Computed values

## Cd5ZnTe6 (I222), Se_Te defect (next to 3 Cd and 1 Zn), 1 of 12 replaced
vdW-DF results
substitution energy E_sub: -0.4 eV

## (11-20) CoPdNi2 surface (P-6m2), 5.1 Å slab
SevenNet-0 (machine-learned potential) results
specific surface energy: 1.8 J/m^2